Task: estimate the rev-vdW-DF2 result for NbW2CrP2 (space group P4mm).
Answer: theoretical band gap 0.00 eV

Task: estimate the PBEsol0 result for zincblende SiGe (1/1 superlattice) (remark: doubtful: differences from other cells or methods may come from unequal k-meshes, smearings or other settings).
Answer: theoretical band gap 1.75 eV
When Si0.5Ge0.5 (alloy, amorphous) is measured, the optical gap is 1.45 eV (film, hydrogenated a-Si,Ge:H, about 50 at.% Ge, glow discharge, Tauc plot).

Task: estimate the DFT (r2SCAN) result for a 2D form of FeI2.
Answer: work function 4.99 eV

Q: What does DFT (PBEsol) give for Mg4S2TeSe (space group R3m, #160) (2/2 superlattice)?
A: The energy of formation is -1.17 eV per atom.

Task: estimate the PBE+D3(BJ) result for a 2D form of MoSeTe.
Answer: lattice constant a 3.387 Å, mean distance to the nearest neighbour 2.596 Å and height between the outermost atoms 3.494 Å

Q: What does DFT (PBE) give for fcc Pt?
A: The lattice constant a is 3.968 Å, the density is 20.75 g/cm³, the mean distance to the nearest neighbour is 2.806 Å and the mean distance from Pt to its 12 nearest neighbours is 2.806 Å.
In experiments on it, a = 3.92 Å (cubic) and the density is 21.4 g/cm³ (cubic).

Q: What does PBE+D3(BJ) give for TiSeS (space group P-3m1) (4 + 4 superlattice) (remark: doubtful)?
A: The density of states within about 0.4 eV of the Fermi level is 0.285 states/eV per atom.

Q: What does DFT (PBEsol) give for AlGaPAs (space group P-4m2, #115) (4/4 superlattice)?
A: The hole mass (harmonic mean over directions) is 0.235 m_e.

Q: What does hybrid DFT (HSE06) give for Al3PAsSb (space group P3m1, #156)?
A: The theoretical band gap is 1.12 eV.

Q: What does PET-MAD-S 1.6 (machine-learned potential) give for Mg3In3Ge2 (space group Pm, #6)?
A: The volume is 22.2 Å³ per atom.

Task: estimate the DFT (PBEsol) result for Al2SbAs (space group P-4m2) (2 + 2 superlattice).
Answer: shear modulus (Hill average) 32.85 GPa and Young's modulus (Hill average) 83.74 GPa

Q: What does DFT (PBEsol) give for MnFeCo2Ni2 (space group P4mm, #99) (1/1 superlattice) (remark: doubtful)?
A: The density is 9.186 g/cm³, the mean distance to the nearest neighbour is 2.421 Å, the lattice constant a is 2.438 Å, the lattice constant c is 10.52 Å, the mean distance from Fe to its 12 nearest neighbours is 2.469 Å and the mean distance from Mn to its 12 nearest neighbours is 2.432 Å.